Calculated properties

near-interface Ga dangling bond with three N back-bonds at HfO2/GaN(0001), 0.7 Å into the GaN from interface 1, the Ga face, (0001), of GaN against HfO2, total charge 0, reaction: Ga• + H2O → Ga-OH + H
functional: HSE
remark: one path at one site in one model; the end was held apart, and is no minimum; the released atom ends up bonded, not free; a doubtful saddle; no saddle lies above both ends; the climb out of an intermediate well exceeds this barrier; more than one step, with one saddle converged; not checked against measurements
E_a,rev: 0.00 eV

As on Ga's site with added H near the interface of Al2O3 on As-terminated In0.5Ga0.5As(001), 5.5 Å beneath the top (001) surface of In0.5Ga0.5As, As-terminated, in contact with Al2O3, interface 1
functional: TASK
remark: one site in one model; shallow levels aren't counted; the passivant doesn't stay bonded at the defect
most stable defect charge state with the Fermi energy at the valence-band maximum of In0.5Ga0.5As: 1 e
thermodynamically stable charge state at E_F = E_CBM in In0.5Ga0.5As: -1 e

gas-phase ligand exchange Ru(acac)2(CO)2 + BH3 → RuH(acac)(CO)2 + BH2OC(CH3)(CHC(CH3)(O)), acac: acetylacetonate
functional: r2SCAN-D4//ωB97X-D3(BJ)
remark: not checked against measurements
H(TS) − ΣH(isolated starting reactants) at 298 K for step 2 of 2 on the singlet path: -55.2 kJ/mol

Ti2AlC (P63/mmc), Cr migration by the interstitial mechanism
functional: r²SCAN
local magnetic moment on Cr in the most stable configuration: 3.15 Bohr magnetons
ground-state relaxation volume: 11.3 Å^3
d_min(Cr-Al) in the lowest-energy configuration: 2.38 Å
d_min(Cr-Ti) in the lowest-energy configuration: 2.61 Å

O vacancy near the interface of nitrided SiO2 on Si0.75Ge0.25(110) strained to Si, 3.4 Å from interface 1 in a-SiO2, coordinated by 2 Si
functional: HSE
remark: one site in one model
net spin polarization N↑ − N↓ in charge state +2: 0.00 Bohr magnetons
minimum Si–Si distance across the vacancy (q = +2): 4.21 Å

Ir(111) with one fcc-bound O atom per four top-layer Ir atoms (2×2 periodicity), O atom (bonded to H and C, and to Ir of the surface; donating an H bond to O) of intact adsorbed tBuOH, at a coverage of 0.98/nm²
functional: RPBE ΔSCF on r2SCAN+rVV10 geometries
remark: its lab check passed, but had no case like this
BE(O 1s) relative to the Fermi edge with single-line experimental calibration: 532.31 eV

bare Ru(10-10) following nitrogen adsorption, 1.1 × 10¹⁴ cm⁻² N added, cell area 0.92 nm²
functional: r2SCAN+rVV10
remark: from a provisional projection; r2SCAN+rVV10's magnetism here may be an artefact
arithmetic mean of the N-Ru ICOHP over added N atoms bonded to 3 Ru: -4.97 eV
mean BO(N–Ru) by ICOBI, added N bonded to 3 Ru: 0.76

α-cristobalite SiO2(101) surface with 4.9 single silanol groups/nm², reaction O-WF5* + HCOOH → O-WF4(O2CH)* + HF (co-reactant's ligand exchange; following O-H* + WF6 → O-WF5* + HF; the grafted W is bonded to one O of the surface), simulation cell of area 1.63 nm²
functional: r2SCAN+rVV10
post-reaction HOMO level of the slab relative to E_vac (any gaseous by-product removed): -8.26 eV
slab LUMO energy relative to vacuum after the reaction step (any gaseous product removed): -5.12 eV
shift in the cell's dipole toward the vacuum after the step and purge of any gaseous product, referenced to the pre-step surface: 0.08 e Å

HfO2 (Pca21, orthorhombic), Ta on the Hf site adjacent to Zr on the Hf site (Ta_Hf–Zr_Hf), charge 0, spin 1/2, about C1 symmetry, nucleus: Hf with 7 O at 2.04 to 2.25 Å, 3.52 Å from the atom with the most spin
functional: DD-PBE0 on HSE06 geometries
remark: hardly checked against measurements for such a metal; the electron may be partly the host's own; the isotropic part lacks core polarization
¹⁷⁷Hf Fermi contact hyperfine interaction: 10.4 MHz
¹⁷⁷Hf dipolar HFC A_dip (A∥ = A_iso + 2A_dip): -0.30 MHz

bare ZrN(100), ordered monolayer of the phosphonic acid C8H19O3P (R-PO(OH)2 → RPO3H* + ½ H2, R = octyl), 3.82 molecules per nm², 2 per cell
functional: rev-vdW-DF2
remark: this kind of calculation missed its lab check
molecular layer thickness, taken as the vertical distance from the uncoated surface's top atom to the layer's top atom, H not counted: 10.1 Å

reaction Al(CH3CH(CH2)CH3)* → Al* + CH3CH(CH2)CH3* on Al-terminated D023-ZrAl3(110)
functional: harmonic transition-state theory on rev-vdW-DF2
remark: this method missed its lab check on barriers
log10 of the forward rate constant in s⁻¹ at 200 °C: 3.9
log10 of the forward rate constant in s⁻¹ at 300 °C: 5.4
log10 of the forward rate constant in s⁻¹ at 400 °C: 6.5
log10 of the reverse rate constant in s⁻¹ at 300 °C, per site at unit coverages: 5.6

hydroxylated α-Al2O3(1-102) slab bearing 4.1 terminal and 4.1 bridged OH per square nanometer of surface, band of the O-H stretch of hydrogen-bonded OH bonded to three Al (the 2nd highest in wavenumber of 3 such; one mode per cell) at the reacting site after the step O-H* + SiMe3(NMe2) → O-SiMe3* + HNMe2, simulation cell of 1.2 nm²
functional: rev-vdW-DF2
remark: such values missed their lab check in r2SCAN+rVV10; the product may have lower forms
harm. freq.: 2720 1/cm

the aqueous cleavage of the Si-C bond of Si(OH)3-CH2Si(OH)3 (a cluster model of SiC or SiCO) by HF, 3 further explicit waters, etchant at 1 mol/L, associative path
functional: ωB97M-V/SMD//B3LYP-D4
remark: this method missed its lab check
free energy of activation ΔG_act (25 °C, max. rise from reactants or any prior minimum): 147.8 kJ/mol
per-bond log10 TST rate (rate in s⁻¹) for 1 M etchant at T = 25 °C: -13.1
log10 k_Eyring (second order, per bond, k in L mol⁻¹ s⁻¹, dilute limit, 25 °C): -13.1

O vacancy near the interface of SiO2-on-Si(001) (structure model 3), 0.9 Å into the Si from interface 1, total charge +1, reaction: Si-H-Si → Si-Si + H on a nearby anion
functional: HSE
remark: one path at one site in one model; not checked against measurements
E_TS − E_IS: 1.80 eV
E_a,rev: 1.07 eV
reaction energy, ΔE: 0.73 eV

TS-2 of the water attack cleaving the Si–Si bond in Si(OH)3-SiH2SiH3, a silicon cluster model, in aqueous solution, 3 further explicit waters, in pure water, associative path; at this point: Si-Si breaks and H transfer
functional: ωB97M-V/SMD//B3LYP-D4
Wiberg index of the scissile Si–Si bond to the leaving group: 0.36
IAO partial charge of the central Si: 1.80 e
IAO partial charge of the leaving silicon atom: -0.28 e

gaseous Cu2(C9H19N2O)2 (C9H19N2O has SMILES CCOC(=NC(C)C)[N-]C(C)C), from the P21/c polymorph, 2 formula units per primitive cell
functional: rev-vdW-DF2
harmonic frequency of the softest vibrational mode: 10 1/cm